With SevenNet-0 (machine-learned potential), we obtain for rhombohedral NaBiSTe [R3m, no. 160] a C44 of 9.97 GPa, a Poisson's ratio from the Hill-averaged bulk and shear moduli of 0.314, a polycrystalline P-wave velocity of 2.788 km s⁻¹, a S-wave velocity of the polycrystalline material of 1.452 km s⁻¹ and a Debye temperature (elastic) of 157.6 K.

Calculations on 9R-BaGeO3 with SevenNet-0 (machine-learned potential) yield a C44 of 38.96 GPa, a Poisson's ratio from the Hill-averaged bulk and shear moduli of 0.274, a polycrystalline P-wave velocity of 5.306 km s⁻¹, a S-wave velocity of the polycrystalline material of 2.960 km s⁻¹ and a Debye temperature (elastic) of 410.2 K.

Calculations on Ba4Sn3O10 [I4/mmm] with rigid-ion Morse (force field) yield a C44 of 48.55 GPa, a Poisson's ratio from the Hill-averaged bulk and shear moduli of 0.281, a polycrystalline P-wave velocity of 5.532 km s⁻¹, a S-wave velocity of the polycrystalline material of 3.053 km s⁻¹ and a Debye temperature (elastic) of 410.6 K.

Calculations on Pb2Be2S3Se [R3m] with MACE-MPA-0+D3(BJ) (machine-learned potential) (remark: doubtful: it relaxed to a cell whose proportions differ from the given one's by over 8%) yield a C44 of 4.29 GPa and a Poisson's ratio from the Hill-averaged bulk and shear moduli of 0.348.

Calculations on cubic VReFe4 [F-43m, no. 216] with DFT-PBEsol yield a C44 of 150.4 GPa, a largest on-site spin moment of 1.005 Bohr magnetons, a Poisson's ratio from the Hill-averaged bulk and shear moduli of 0.288, a polycrystalline P-wave velocity of 6.448 km s⁻¹, a S-wave velocity of the polycrystalline material of 3.519 km s⁻¹ and a Debye temperature (elastic) of 520.5 K.

Calculations on tetragonal La2AsBi [P4/mmm, no. 123] with MACE-MPA-0 (machine-learned potential) yield a C44 of 25.09 GPa, a Poisson's ratio from the Hill-averaged bulk and shear moduli of 0.226, a polycrystalline P-wave velocity of 3.771 km s⁻¹, a S-wave velocity of the polycrystalline material of 2.244 km s⁻¹ and a Debye temperature (elastic) of 229.6 K.

With PET-MAD-S 1.6 (machine-learned potential), we obtain for rhombohedral Al3MoC4 [R-3m, no. 166] (on the lattice of Ti3MoC4) a C44 of 44.86 GPa, a Poisson's ratio from the Hill-averaged bulk and shear moduli of 0.379, a polycrystalline P-wave velocity of 7.023 km s⁻¹, a S-wave velocity of the polycrystalline material of 3.096 km s⁻¹ and a Debye temperature (elastic) of 479.3 K.

With PET-OMat-S (machine-learned potential), we obtain for hexagonal Hf6Sb2As [P-62m, no. 189] a C44 of 68.15 GPa, a Poisson's ratio from the Hill-averaged bulk and shear moduli of 0.331, a polycrystalline P-wave velocity of 3.907 km s⁻¹, a S-wave velocity of the polycrystalline material of 1.964 km s⁻¹ and a Debye temperature (elastic) of 237.2 K.